First-principles data

Ba2ZnAsSb (P21/m), Se substituting for As, 25% Se
functional: r²SCAN
unit cell dimension a: 7.861 Å
lattice parameter b: 4.641 Å
cell parameter along the c axis: 10.07 Å
mean shortest interatomic distance from the doping site: 2.447 Å
volume change per atom: -0.618 %

Pt5Sn (Cmmm), neutral Pt vacancy (site 2 of 3), 36-atom cell
functional: GGA-PBEsol
DOS within ~0.4 eV of EF: 0.775 states/eV per atom

Nb₂Pd₉Sb (P4/mmm), neutral niobium vacancy (VNb), 24 atoms per supercell, pure elements as reference
functional: r2SCAN+rVV10+SOC
defect formation energy: 1.58 eV

orthorhombic Cu₂ZnGeS₄, tin incorporated on the germanium sublattice (SnGe), sublattice concentration 1/4
functional: r²SCAN
unit cell dimension a: 7.462 Å
lattice parameter b: 6.516 Å
cell parameter along the c axis: 6.204 Å
⟨dNN⟩ (dopant site, 4-fold coordination): 2.419 Å
volume change per atom: 1.753 %

Nb₅W (Cmmm), neutral tungsten-on-niobium antisite defect (WNb) (next to 8 Nb), 24-atom supercell, Nb-rich conditions
functional: MACE-MPA-0 (machine-learned potential)
defect formation energy: -0.01 eV

HfPt₃S₈ (C2/m)
functional: MACE-MPA-0+D3(BJ) (machine-learned potential)
ΔHf: -0.66 eV per atom

NiAg₈ (I4/mmm), (1 1 0)-oriented surface, 12.0-Å-thick slab
functional: GGA-PBEsol
DOS within ~0.2 eV of EF: 0.322 states/eV per atom

Ta₃Pt₄, (110)-cut slab, thickness ~7 Å, Nb replacing the outermost Ta atoms
functional: GGA-PBEsol
DOS within ~0.2 eV of EF: 0.652 states/eV per atom

Rh₂Pt (Pnma), (1 0 0)-oriented surface, 10.8-Å-thick slab
functional: HSE12s
DOS within ~0.2 eV of EF: 0.853 states/eV per atom

TiCrIr₆ (P4/mmm), neutral chromium vacancy (VCr), 32 atoms per supercell, pure elements as reference
functional: PET-OMat-S (machine-learned potential)
defect formation energy: 2.65 eV

SrPdTe (I41md), (110) surface, 4.7 Å film
functional: r2SCAN+rVV10
electron affinity: 3.18 eV

K3Ag2F7 (Ccce)
functional: HISS
DOS within ~0.4 eV of EF: 0.196 states/eV per atom

Au₃Cd₅ (C2/c), zinc incorporated on the cadmium sublattice (ZnCd) (6-fold site), sublattice concentration 1/20
functional: HSE
energy of substitution: -0.12 eV

MgNb₂Ir₃ (P4/mmm), (1 1 0)-oriented surface, 8.2-Å-thick slab
functional: r2SCAN+SOC
remark: doubtful
DOS within ~0.2 eV of EF: 0.626 states/eV per atom

CdZn₄Se₄Te (Imm2), (0 1 0)-oriented surface, 6.2-Å-thick slab
functional: GGA-PBEsol
ionisation energy: 4.98 eV

Mn5O8 (R-3m), N substituting for O (3-fold site), 1 in 16
functional: GGA-PBEsol
energy of substitution: 3.17 eV

PdAu₂In₄ (P1̄)
functional: r²SCAN
calculated E_gap: 0.00 eV

RbNaMgO2 (C2/c)
functional: GGA-PBEsol
remark: without LO-TO splitting
ω_max(Γ): 556 1/cm

Ag₂TeO₃ (P2₁/c), (0 0 1)-oriented surface, 10.8-Å-thick slab
functional: HSE12s
ionisation energy: 5.95 eV

CdZn₃Si₂O₈ (Imm2), germanium incorporated on the silicon sublattice (GeSi), sublattice concentration 1/4
functional: PET-OMat-S (machine-learned potential)
energy of substitution: 2.56 eV

Cs₃RbK₂Sb₂ (P3m1), (112̄0)-oriented surface, 12.3-Å-thick slab
functional: r²SCAN
ionisation energy: 2.34 eV

3R-InSe, palladium incorporated on the indium sublattice (PdIn) (site 2 of 2), sublattice concentration 1/14
functional: rev-vdW-DF2
total spin moment ms of the cell: 0.972 μB
highest spin moment of any atom: 0.313 μB

NiPt (I41/amd), (001) surface, 5.7 Å film
functional: HSE
magnetization M: 0.77 μ_B/atom

RbScIn₂Cl₆ (R3), zinc incorporated on the indium sublattice (ZnIn) (site 2 of 2), sublattice concentration 1/6
functional: GGA-PBEsol
remark: doubtful: the moment doesn't fit the electron count, so bands are partly filled on this k-mesh
total spin moment ms of the cell: 0.778 μB
highest spin moment of any atom: 0.244 μB